DFT results

Crystal, System, Theory, Remark, Calculated energy gap change of the dopant-free host with an equal number of holes in a homogeneous neutralizing background [eV], "Hole optical effective mass (undoped host, same hole concentration, jellium background) [m0]", Unscreened plasmon energy of the undoped host at matched hole density in a homogeneous neutralizing background [eV]
BAs (F-43m) with Be on 1.56% of the B sites (5.7×10²⁰ cm⁻³), "periodic array of neutral dopants, at the undoped r2SCAN lattice, no spin-orbit coupling", LAK on r2SCAN geometries, the same calculation in HSE06 missed its lab check, 0.009, 0.338, 1.53